DFT results

chlorine incorporated in place of oxygen in a low-density amorphous InGaZnO$_4$ network (mass density 5.53 g/cm³), oxygen site, original nearest neighbors: Ga 1.86 Å, Zn 1.96 Å, In 2.11 Å
functional: DD-PBE0
remark: a learned potential made the glass; not checked against measurements; one site in one model
O vacancy filling energy relative to ½Cl$_2$ (q = 0 empty, q = +1 filled, E$_F$ at the CBM, negative if exothermic): -2.06 eV
O vacancy filling energy relative to ½Cl$_2$ (q = +2 empty, q = +1 filled, E$_F$ at the CBM, negative if exothermic): -3.05 eV